With DFT (LDA), we obtain for HfTa2C2Si in P3m1 (remark: doubtful: it includes the strain energy of another functional's geometry) an E_form of -0.62 eV per atom.

Calculations on ordered Ca₀.₅Sr₀.₅HfO₃ in Amm2 with DFT-r2SCAN yield an E_form of -3.56 eV per atom.

Calculations on ordered Sr₀.₅Ca₀.₅TiO₃ in Imm2 with DFT-r2SCAN yield an E_form of -3.48 eV per atom.

With r²SCAN+rVV10, we obtain for GeBi₂STe₃ in R3m (remark: doubtful: it includes the strain energy of another functional's geometry) an E_form of -0.22 eV per atom.

Calculations on LaB₃O₆ in C2 with DFT-PBEsol (remark: doubtful: it includes the strain energy of another functional's geometry) yield an E_form of -2.78 eV per atom.

With DFT-PBEsol, we obtain for GaC2N in Pmm2 an E_form of 0.62 eV per atom.

Calculations on Pb₃ZrTi₂O₉ in Cm with DFT-PBEsol yield an E_form of -2.43 eV per atom.

With rev-vdW-DF2, we obtain for ordered Sn₀.₅Ge₀.₅O in Pmn2₁ an E_form of -1.31 eV per atom.

Calculations on TiMoS₄ in P-6m2 with DFT (LDA) (remark: doubtful: it includes the strain energy of another functional's geometry) yield an E_form of -1.18 eV per atom.

With SevenNet-l3i5 (machine-learned potential), we obtain for AgAlSTe in R3m an E_form of -0.37 eV per atom.

Calculations on BiSbS₃ in Cm with PBE+D3(BJ) yield an E_form of -0.37 eV per atom.

Calculations on Ba₂TiPbO₆ in P4/mmm with DFT-r2SCAN (remark: doubtful: it includes the strain energy of another functional's geometry) yield an E_form of -2.64 eV per atom.

Calculations on TiWAl6 in P4/mmm with DFT-PBEsol (remark: doubtful: it includes the strain energy of another functional's geometry) yield an E_form of -0.28 eV per atom.

With SevenNet-l3i5 (machine-learned potential), we obtain for Fe₂Co₃Pt₃ in P-4m2 an E_form of -0.14 eV per atom.

Calculations on Mn₆Ni₁₆As₇ in Fm-3m with DFT-PBE yield an E_form of -0.21 eV per atom.

Calculations on Sr₂SnPbO₆ in P4mm with DFT (LDA) yield an E_form of -2.32 eV per atom.